Calculated properties

[PET-OMat-S (machine-learned potential)] Sn2SSe (#166), (11-20) in-plane biaxial strain of -0.5%: frequency of the lowest Γ-point optical mode (negative values denote imaginary frequencies) = -43.17 cm-1
[GFN1-xTB (tight binding)] Ge7Si3 (#160): elastic tensor component C33 = 132.9 GPa, elastic tensor component C44 = 33.61 GPa
[MACE-MPA-0 (machine-learned potential)] CaTeO4 (#180): E_form = -1.83 eV/atom
[DFT (PBEsol)] Ti2MgO4 spinel (#227), (001) in-plane biaxial strain of -2.4%: density of states N(E) averaged over approximately EF ± 0.4 eV = 0.552 states/eV per atom, E_strain = 8.412 meV per atom, average in-plane stress (σxx + σyy)/2 (tensile > 0) = -5.168 GPa
[rev-vdW-DF2] Sn5O6 (#14), uniaxial strain ∥ [001]: +2.4%: electron band mass = 0.66 m_0
[rev-vdW-DF2] SnAs2Se4, sheet (remark: doubtful): E_vac − E_CBM = 5.28 eV
[PBE+D3(BJ)] WSeTe (P-3m1): volume per atom = 22.0 Å³ per atom
[DFT (PBEsol)] Pt5InP (P4/mmm), +1.5% biaxial strain in the (001) plane: density of states N(E) averaged over approximately EF ± 0.2 eV = 0.160 states/eV per atom, E_strain = 7.688 meV per atom, average in-plane stress (σxx + σyy)/2 (tensile > 0) = 5.294 GPa
[rev-vdW-DF2] PbZnSSe (P3m1), -1.5% uniaxial strain along [0001] (remark: without LO-TO splitting): highest-frequency Γ mode without LO–TO splitting = 237 cm-1
[DFT (LDA)] Ag2Au2NaP4 (#164): E_form = 0.03 eV/atom
[DFT (PBEsol)] TiZrPb2O6 (#160), uniaxial strain ∥ [0001]: -2%: mean transverse strain ε_trans = 0.479 %
[DFT (r2SCAN)] Ge2C3 (R-3m): electron band mass = 0.18 m_0
[DFT (r2SCAN)] CrLaO3 (#62): net magnetic moment μ = 0.00 Bohr magnetons per atom
[PBE+D3(BJ)] SnSSe (#10): average distance from the Sn site to its 6 nearest neighbors = 2.657 Å
[SevenNet-0 (machine-learned potential)] Ga2NaKO4 (#12): volume per atom = 11.8 Å³ per atom
[rev-vdW-DF2] SnPbCu2S5 (#156): E_form = -0.28 eV/atom
[r2SCAN+rVV10] Cu2Na2TeO6 (#12): calculated VBM–CBM gap = 1.62 eV
[DFT (r2SCAN)] SnGe2O6 (#5), ordering with P1 symmetry, 33% of pairs unlike: volume per atom = 14.5 Å³ per atom
[DFT (PBE)] 24R-SiC (R3m), +3% shear strain between [1-100] and [0001]: E_strain = 4.737 meV per atom, shear stress σs = 4.803 GPa
[DFT (PBE)] NiZnSn8 (C222), +0.75% biaxial strain in the (100) plane: longest Zn–neighbour distance in the first coordination sphere = 2.923 Å, εzz (z normal to the (100) plane) = -0.565 %
[DFT (PBEsol)] Hf2SrSnO6 (#123): electron band mass = 0.62 m_0
[PBE+D3(BJ)] W2S3Te (#156), uniaxial strain ∥ [1-100]: -2.4%: volume per atom = 18.6 Å³ per atom
[PBE+U] PbCuO2 (#99), at 3 gigapascals: volume per atom = 14.2 Å³ per atom
[DFT (PBEsol)] Pb2OsLiO6 (#225): E_form = -1.28 eV/atom